Simulation summary

Task: estimate the r2SCAN+U result for NaFe5O8 (P-3c1).
Answer: site magnetic moment (max.) 3.95 μB, saturation magnetic polarisation Js 0.00 T and ferromagnetic stabilization energy relative to the lowest competing magnetic order -258 meV per magnetic atom